First-principles data

DFT-PBE predicts that W13Co7Ni6 (R-3m, no. 166) has a cell length a of 4.770 Å and a lattice parameter c of 52.00 Å. PBE+D3(BJ) gives Al4Se3S (P3m1, no. 156) a bulk modulus K of 32 GPa. DFT (LDA) predicts that YScTa2O8 (C2, no. 5) (+4.5% shear, axes [100] and [010]) has an average nearest-neighbor distance of 1.946 Å, a minimum distance from O to its nearest neighbors of 1.861 Å and a distance from oxygen to the furthest atom in its first coordination sphere of 1.958 Å. RPBE gives NaLiNb2O6 (R3, no. 146) a hole effective mass (harmonic mean over directions) of 2.961 m_0. PET-OMAD-S (machine-learned potential) gives Pb2STe (R-3m, no. 166) ((11-20)-plane biaxial strain: -0.5%) an average volume per atom of 29.3 Å^3/atom. LAK predicts that MoFe2B4 (Immm, no. 71) has a magnetic moment per atom of 0.42 μB per atom. PET-MAD-S 1.6 (machine-learned potential) predicts that Pb2MgF6 (P-3m1, no. 164) has a softest optical mode frequency at q = 0 (negative if unstable) of -180.7 1/cm. DFT-PBEsol gives K2WO4 (Fd-3m, no. 227) a hole effective mass (harmonic mean over directions) of 3.175 m_0. DFT-PBE gives a 2D form of ZrSnSSe3 (uniaxial Δa/a0 = +2.4%, with a the shortest lattice vector) a cell length a of 3.848 Å, a b-axis lattice constant of 6.628 Å, an average nearest-neighbor distance of 2.631 Å, a thickness between the outermost atoms of 3.269 Å, a minimum distance from Zr to its nearest neighbors of 2.496 Å and a distance from zirconium to the furthest atom in its first coordination sphere of 2.809 Å. DFT-PBE predicts that RuCoNi3Al5 (Amm2, no. 38) (uniaxial strain ε = -3% along [010]) has a cell length a of 3.033 Å, a b-axis lattice constant of 3.953 Å, a lattice parameter c of 20.36 Å, a volumetric mass density of 6.409 g/cc, an average nearest-neighbor distance of 2.491 Å and a minimum distance from Ni to its nearest neighbors of 2.491 Å. HSE06+D3(BJ) gives Na3VO4 (I-42m) (on the lattice of Ag3VO4) a calculated band gap Eg of 5.57 eV. DFT-PBE gives RbP2BiSe6 (P21, no. 4) (remark: doubtful) an effective mass of electrons of 1.52 m_0.